First-principles data

With PET-OMAD-S (machine-learned potential), we obtain for cubic SnHfO<sub>3</sub> (pressurized to 12 GPa) a cell volume per atom of 12.9 Å³ per atom.